{"formula": "Co diffusion along the coincidence-site-lattice interface between Ru(0001) and Ti-terminated TiN(111)", "case": "matched at 16:13 surface cells, rotated by 13.9°, TiN strained by 0.3% and 0.3%", "xc": "r2SCAN", "remark": "this method missed its lab check; an idealized interface", "Co–V pair migration energy along [2-1-10] (Ru sites) [eV]": 2.46, "Co–V pair migration energy along [01-10] (Ru sites) [eV]": 2.46, "migration activation energy E_m of interstitial(cy) Co parallel to [2-1-10] [eV]": 1.94, "migration activation energy E_m of interstitial(cy) Co parallel to [01-10] [eV]": 1.94}